DFT results

crystal & case & functional & remark & energy change on ligand uptake [eV] \\
\hline
beta-ZrF4 (-111) & reaction Zr(Me2amd)2* + F* + H(Me2amd)(g) → Zr(Me2amd)3* + HF(g) (Me2amd = N,N'-dimethylacetamidinate) at a top Zr atom (originally bonded to 6 F), 1.80 nm² cell & HSE06-D3(BJ)//r2SCAN+rVV10 & not checked against measurements & 0.01 \\
α-AlF3(01-12) at its fivefold-coordinated site & reaction Al(CH3COO)* + F* + CH3COOH(g) → Al(CH3COO)2* + HF(g) at a top Al atom (originally bonded to 5 F), 1.92 nm² cell & HSE06-D3(BJ)//r2SCAN+rVV10 & not checked against measurements; a state may be metastable & 0.26 \\
bare (-111) surface of monoclinic ZrO2 & reaction Zr(OiPr)2* + iPrOH(g) → Zr(OiPr)3* + H* (on O) at a top Zr atom (originally bonded to 6 O), 1.33 nm² cell & HSE06-D3(BJ)//r2SCAN+rVV10 & not checked against measurements; a state may be metastable; crowded by its periodic images & -0.63 \\
bixbyite-structure Y2O3(111) fluorinated to 3.1 F per nm² & reaction Y(NMe2)* + F* + Ga(NMe2)3(g) → Y(NMe2)2* + GaF(NMe2)2(g) at a top Y atom (originally bonded to 3 O and 3 F), 1.94 nm² cell & ωB97M-V//r2SCAN+rVV10 & not checked against measurements; a state may be metastable & 1.39 \\
SnF4 (001) surface & reaction Sn* + F* + Hdmae(g) → Sn(dmae)* + HF(g) (dmae = 2-dimethylaminoethoxide) at a top Sn atom (originally bonded to 6 F), 1.65 nm² cell & RPBE//r2SCAN+rVV10 & not checked against measurements & -0.41 \\
bare rutile TiO2(110) & reaction Ti(SCH3)3* + CH3SH(g) → Ti(SCH3)4* + H* (on O) at a top Ti atom (originally bonded to 5 O), 1.15 nm² cell & HSE06-D3(BJ)//r2SCAN+rVV10 & not checked against measurements; a state may be metastable; sensitive to the slab's thickness & -0.58 \\
bixbyite-structure In2O3(111) fluorinated to 3.4 F per nm² & reaction In(NH2)* + F* + NH3(g) → In(NH2)2* + HF(g) at a top In atom (originally bonded to 3 O and 3 F), 1.78 nm² cell & HSE06-D3(BJ)//r2SCAN+rVV10 & not checked against measurements & 0.66 \\
LaCl3 (10-10) surface & reaction La* + Cl* + CF3COOH(g) → La(CF3COO)* + HCl(g) at a top La atom (originally bonded to 8 Cl), 1.96 nm² cell & RPBE//r2SCAN+rVV10 & not checked against measurements & -0.15 \\
fluorinated α-Al2O3(0001), with 15.3 F per nm² & reaction Al(dmae)2* + F* + Hdmae(g) → Al(dmae)3* + HF(g) (dmae = 2-dimethylaminoethoxide) at a top Al atom (originally bonded to 3 O and 3 F), 1.37 nm² cell & r2SCAN+rVV10 & not checked against measurements; a state may be metastable; crowded by its periodic images & 0.63 \\
GaF3(01-12) at its fivefold site & reaction Ga* + CH3CN(g) → Ga(CH3CN)* at a top Ga atom (originally bonded to 5 F), 2.01 nm² cell & rev-vdW-DF2//r2SCAN+rVV10 & not checked against measurements & -1.65 \\
clean Cu2O(111) & reaction CuCl(py)* + pyridine(g) → CuCl(py)2* (py = pyridine) at a top Cu atom (originally bonded to 1 O), 1.24 nm² cell & rev-vdW-DF2//r2SCAN+rVV10 & not checked against measurements; another spin state is close in energy; crowded by its periodic images; its electronic state is in doubt & -1.00 \\
NiCl2(10-14) slab with one more NiCl2 unit & reaction Ni(C2H5)* + Cl* + C2H6(g) → Ni(C2H5)2* + HCl(g) at the added Ni atom (originally bonded to 4 Cl), 1.44 nm² cell & RPBE//r2SCAN+rVV10 & not checked against measurements & 1.61 \\